Calculated properties

## (110) chalcopyrite CuGaTe2 surface
r²SCAN+rVV10 results
surface energy σ: 0.50 J m-2

## (11-20) MnFeGa surface (P63/mmc, #194)
r2SCAN meta-GGA results
surface energy σ: 1.66 J m-2

## (11-20) TiS surface (P-6m2, #187)
r2SCAN meta-GGA results
surface energy σ: 1.78 J m-2

## (10-2) CsHSeO4 surface (P21/c, #14)
r2SCAN meta-GGA results
surface energy σ: 0.16 J m-2

## (311) ordered AlAs0.875P0.125 surface (F-43m, #216)
r2SCAN meta-GGA results
surface energy σ: 1.13 J m-2

## (112) Ag2Au2In surface (C2/c, #15)
r2SCAN meta-GGA results
surface energy σ: 0.75 J m-2

## (10-11) Pt3In2 surface (P63/mmc, #194)
r2SCAN meta-GGA results
surface energy σ: 1.27 J m-2

## (121) SrAuGa surface (Imm2, #44)
r2SCAN meta-GGA results
surface energy σ: 0.76 J m-2